Simulation summary

(OF2)(PF5) [Amm2] by r²SCAN+rVV10 → density 2.27 g/cm³, energy above competing phases 56 meV/atom, cohesive energy 3.27 eV/atom